Task: estimate the HSE06 on r2SCAN geometries result for an O atom (bonded to 1 In, 1 Ga and 1 Zn; 3.46 Å from the defect) at an O vacancy (charge +2; the missing O was bonded to 1 In, 2 Ga and 1 Zn; nearest metals Ga at 2.1 Å, Ga at 2.2 Å, In at 2.5 Å, Zn at 2.8 Å and Ga at 3.7 Å) in InGaZnO4 in a low-density amorphous state at 5.53 g/cm³ (remark: such values missed their lab check; a learned potential made the glass).
Answer: ¹⁷O C_Q 5.06 MHz